Task: estimate the DFT-r2SCAN result for a Zn atom (neighbours O at 1.93, 1.96 and 2.07 Å; nearest metal Zn at 3.00 Å; 1.74 Å from the defect) at an O vacancy with one H 2.9 Å away (charge 0; as H on metal; the missing O was bonded to 1 Ga and 3 Zn; the metals nearest to the vacant site are Zn at 1.7 Å, Zn at 1.9 Å, Ga at 3.4 Å, Zn at 3.4 Å and Ga at 3.6 Å) in amorphous Ga-Zn oxide (Ga:Zn = 1:2) (remark: not checked against measurements; a learned potential made the glass; the isotropic part lacks core polarization; this form is never the stable one in HSE06).
Answer: isotropic ⁶⁷Zn hyperfine coupling 296 MHz, principal ⁶⁷Zn hyperfine value (smallest in size) 287 MHz, principal ⁶⁷Zn hyperfine value (middle in size) 291 MHz and principal ⁶⁷Zn hyperfine value (largest in size) 312 MHz

Q: What does RPBE//rev-vdW-DF2 give for bond cleavage in CH₃OH* to yield CH₃O* and H* on Rh(111) with an acetylacetonate adlayer of 1.9 ligands nm⁻² (1.57 nm² cell, acac: acetylacetonate) (remark: not checked against measurements)?
A: The reaction energy (each species adsorbed separately) is 0.22 eV.

Task: estimate the r²SCAN+rVV10 result for the reaction Si-N + H2S → Si-SH + H-N of one molecule with one Si-N bond in non-crystalline SiOCN with 11 atom % H (represented by Si₄₀O₄₀N₁₈C₁₀H₁₄) (at one 1.75 Å bond picked for a low product, with the attacked Si bonded to 2 O and 2 N, and the leaving N to 3 Si at angles of 125° and 126° to the bond, in the product) (remark: the glass is a bond-switching model).
Answer: Bader charge of the attacked Si 3.08 e, Bader charge of the leaving N -1.99 e, Bader charge of the molecule's S -0.68 e and Bader charge of the transferred H 0.45 e

Q: What does LAK on r²SCAN geometries give for an In atom (bonded to 5 O; to 6 O without the defect; 2.88 Å from the defect) at an O vacancy (charge +2; the missing O was bonded to 2 In and 2 Zn; nearest metals Zn at 2.2 Å, Zn at 2.2 Å, Ga at 2.7 Å, In at 2.8 Å and In at 2.9 Å) in amorphous In-Ga-Zn oxide (In:Ga:Zn = 1:1:4) (remark: such values missed their lab check, which had only other elements; a learned potential made the glass)?
A: The quadrupole coupling C_Q of ¹¹⁵In is 219 MHz.

Task: estimate the PBEsol ΔSCF on HSE06 geometries result for an Al atom (bonded to 3 N at 1.85 to 1.86 Å; 2.0 Å from the defect's centre; 6.1 Å into the Al0.25Ga0.75N from the interface at the N face (000-1) of GaN) at an N vacancy (charge +1; 6.1 Å into the Al0.25Ga0.75N from the interface at the Ga face (0001) of GaN) in a stack of fully strained Al₀.₂₅Ga₀.₇₅N on (0001) GaN (remark: atoms' shifts narrowly missed their lab check; one small model of the interface; the alloy is an ordered stand-in; the frozen core made Al's shifts 12% off in test molecules).
Answer: core-level Al 2p binding-energy shift (relative to the same atom without the defect) 0.73 eV, initial-state part of the Al 2p shift (relative to the same atom without the defect) 1.07 eV and final-state (screening) part of the Al 2p shift (relative to the same atom without the defect) -0.34 eV

Q: What does DFT-PBEsol give for the band of the Si-H stretch of SiH2 bonded to N and O (the lower in wavenumber of 2 such; one mode per cell) at the reacting site before the step O-SiH2(NEt2)* + H2O → O-SiH2(OH)* + HNEt2 (earlier: SiH2(NEt2)2 binds at O-H and loses NEt2 as HNEt2) on amorphous InGaZnO₄ surface with 6.9 OH groups per nm² (slab model with a cell area of 1.2 nm²) (remark: one small patch, and a learned potential made the glass)?
A: The mean length of the stretching bonds is 1.513 Å.

Q: What does r²SCAN+rVV10 give for the ligand transfer F* + AlCl(CH3)2 → CH3* + AlFCl(CH3), which hands CH3 to a top In atom (originally bonded to 6 F; already with 2 CH3 in place of as many F) on InF₃(011̄2) surface (in-plane supercell area: 1.17 nm2)?
A: The zero-point correction to the adsorption energy before reaction is 0.05 eV.

Q: What does DFT-HSE06 give for an As dangling bond (backed by two Ga and one In) with O in place of the As near the interface of Al2O3 on In0.5Ga0.5As(110) (0.6 Å into the In0.5Ga0.5As from interface 1, the upper (110) face of In0.5Ga0.5As against Al2O3) (remark: one site in one model; this method missed its lab check)?
A: The isotropic As-75 hyperfine coupling of the atom with the most spin (charge state +1) is 13.6 MHz.

Task: estimate the DD-PBE0 on HSE06 geometries result for the Y_Hf–W_Hf complex in HfZrO₄ in Pc (polar orthorhombic phase, alternating Hf/Zr (001) layers, charge state 0, S = 1/2, approximately C1 symmetry).
Answer: net spin on all the Hf atoms 0.00 electrons, net spin on all the O atoms 0.22 electrons, net spin on all the W atoms 0.74 electrons, net spin on all the Y atoms 0.00 electrons and net spin on all the Zr atoms 0.03 electrons

Task: estimate the r²SCAN+rVV10//rev-vdW-DF2 result for CH₃ on the Al-terminated RuAl(100) surface with a precoverage of 3.1 Cp per nm² (periodic surface cell of 1.61 square nanometres) (remark: the same calculation in rev-vdW-DF2 missed its lab check on clean surfaces; the clean surface's cell may differ in width).
Answer: change in adsorption energy from the clean surface (positive if weaker) 0.29 eV

Task: estimate the DFT-PBEsol result for the band of the bend of OH bonded to Si (mixed with the Si-O stretch of OH bonded to Si; motion of the slab's own bonds; 4 modes per cell) at the reacting site before the step La-O-H* + HfCl4 → La-O-HfCl3* + HCl (earlier: LaCp3 binds at O-H and loses Cp as CpH, then H2O replaces the grafted group's Cp with OH, releasing CpH (twice)) on low-cristobalite SiO₂(101) (single-silanol coverage: 4.9 nm⁻²) (slab model with a cell area of 1.6 nm²) (remark: not checked against measurements; other bonds also changed, which the equation doesn't show).
Answer: infrared intensity (per cell, field normal to the surface) 58 km/mol

Task: estimate the DFT-r2SCAN result for vacancy-mediated nickel diffusion in ZrC in Fm3̄m (on the Zr sublattice, in a pair with one Zr vacancy).
Answer: Bader charge of Ni (at the transition state) 0.34 e, magnetic moment of Ni (at the transition state) 0 μB, relaxation volume (at the transition state) 1.0 Å³ and shortest Ni-C distance (at the transition state) 1.90 Å

Task: estimate the ωB97X-D3(BJ) result for the gas-phase formation of SiH₄ and AlH₂(CH₃O) from SiH₃OCH₃ and AlH₃ via ligand exchange.
Answer: Si-O distance (reacting bond in the first reactant) 1.65 Å, Si-O Mayer bond order (reacting bond in the first reactant) 1.13, Hirshfeld charge on the Si in the first reactant 0.38 e, Al-H distance (reacting bond in the second reactant) 1.59 Å, Al-H Mayer bond order (reacting bond in the second reactant) 0.95 and Hirshfeld charge on the Al in the second reactant 0.49 e

Task: estimate the DFT-r2SCAN result for an O atom (bonded to 1 In and 2 Ga at 1.81 to 2.11 Å) in amorphous InGaZnO_x (In/Ga/Zn molar ratio 3/1/1) (quenched, defect-free, sample ID 6) (remark: such values missed their lab check; a learned potential made the glass).
Answer: quadrupole coupling C_Q of ¹⁷O 5.46 MHz and field-gradient asymmetry η 0.58

Q: What does DFT-r2SCAN give for a Ga atom (bonded to 6 O; to 5 O without the defect; 2.54 Å from the defect) at interstitial H (charge -1; as a hydroxyl; nearest metals In at 2.5 Å, In at 2.5 Å, Ga at 2.5 Å, Ga at 2.6 Å and In at 2.6 Å) in indium gallium oxide (amorphous, 1 In per 2 Ga) (remark: such values missed their lab check; a learned potential made the glass; metals trap two of the electrons, and in HSE06 such forms are almost never as stable as charge +1)?
A: The quadrupole coupling C_Q of ⁷¹Ga is -9.7 MHz and the field-gradient asymmetry η is 0.84.

Task: estimate the DFT-r2SCAN result for an In atom (bonded to 6 O; to 5 O without the defect; 2.80 Å from the defect) at interstitial H (charge -1; as a hydroxyl; nearest metals Ga at 2.5 Å, In at 2.7 Å, In at 2.8 Å, In at 3.0 Å and In at 3.1 Å) in indium gallium oxide (amorphous, 2 In per 1 Ga) (remark: such values missed their lab check, which had only other elements; a learned potential made the glass; it may ionize in a larger cell; metals trap two of the electrons, and in HSE06 such forms are almost never as stable as charge +1; includes a lasting rearrangement of the glass).
Answer: quadrupole coupling C_Q of ¹¹⁵In -199 MHz and field-gradient asymmetry η 0.75

Task: estimate the DFT-r2SCAN result for Ge on Ti's site in TiSi in Pnma (remark: not checked against measurements).
Answer: solution energy (against bulk Ge and bulk Ti) 4.55 eV

Task: estimate the PBEsol on HSE06 geometries result for the Si_B–C_N complex in h-BN in P6₃/mmc (at the measured lattice, charge +1, spin 1/2, about Cs symmetry, nucleus: N with 2 B at 1.44 to 1.45 Å and 1 Si at 1.67 Å, 2.76 Å from the atom with the most spin, mean of 2 alike).
Answer: isotropic ¹⁴N hyperfine coupling a 1.37 MHz, axial ¹⁴N hyperfine coupling b (A∥ = a + 2b) 1.26 MHz, quadrupole coupling eQVzz/h of ¹⁴N -1.17 MHz and net spin on the atom (in its Voronoi cell) 0.021 electrons

Q: What does DFT-HSE06 give for an Alᵢ center in 4H-SiC (4H host, defect charge +1) (remark: from a small supercell, whose images affect the defect strongly)?
A: The distance from Al to Si (the 2 nearest Si) is 2.35 Å, the stretching force constant between Al and Si (the 2 nearest Si) is 9.7 eV/Å², the distance from Al to Si (the 3rd to 4th nearest Si) is 2.39 Å, the stretching force constant between Al and Si (the 3rd to 4th nearest Si) is 8.4 eV/Å², the distance from Al to Si (the 5th nearest Si) is 2.46 Å and the stretching force constant between Al and Si (the 5th nearest Si) is 6.3 eV/Å².

Q: What does DFT-r2SCAN give for Mg at the (202̄1)[12̄10] symmetric tilt grain boundary of hcp Ru (solute coverage of one atom per 0.72 nm²) (remark: not checked against measurements; the host has moments that may be an artifact)?
A: The free-surface segregation energy from a substitutional site in bulk Ru (negative if bound) (solute left where the cleavage finds it) is -1.94 eV.

Task: estimate the DFT-r2SCAN result for the recoil ejection of MgF from the surface of initially bare MgO(100), then modified (O replaced by 2 F: 2.8 per nm²) (kick along the outward normal to the group MgF as a whole with ligands that it shared with its neighbours, which has 3 Mg-F and 1 F-Mg bonds to the surface and whose Mg is outermost, 1.41 nm² cell at 0 K).
Answer: mean Bader charge of the Mg bonded to it (before the kick) 1.70 e

Task: estimate the DFT-r2SCAN result for substitutional N on the As site at the B-core 90° Shockley partial in BAs in F4̄3m (Burgers vector 1/6⟨112⟩, line along ⟨110⟩, glide plane (111), core structure: glide set, with the double-period reconstruction, one defect per 13.5 Å of line).
Answer: distance from N to its nearest atom (in the bulk, charge 0) 1.72 Å, Löwdin charge of N (in the bulk, charge 0) -0.29 e and relaxation volume (in the bulk, charge 0) -18.4 Å³

Q: What does DD-r²SCAN give for the V_O–Y_Al complex in alpha-Al₂O₃ (ground-state configuration in each charge state) (remark: the supercell may bias an open shell's anisotropy; not checked against measurements)?
A: The slope of the formation energy with tensile biaxial strain in the (001) plane (charge +1, Fermi level at the valence band top) is -267 meV/%, the slope of the formation energy with tensile strain under uniaxial stress along [100] (charge +1, Fermi level at the valence band top, minimum over orientations) is -112 meV/% and the slope of the formation energy with tensile strain under uniaxial stress along [100] (charge +1, Fermi level at the valence band top, maximum over orientations) is -70 meV/%.

Q: What does optB88-vdW//rev-vdW-DF2 give for the reaction MoH2Cp2(g) + 2 SiH3CH3(g) → MoSi2(s) + CpH(g) + 7/2 C2H2(g) + 11/2 H2(g) (remark: this method missed its lab check, putting depositions too far uphill)?
A: The electronic reaction energy is 7.84 eV, the reaction free energy with each gas at 1 bar (200 °C) is 2.63 eV, the reaction free energy with each gas at 1 bar (300 °C) is 1.70 eV and the reaction free energy with each gas at 1 bar (400 °C) is 0.75 eV.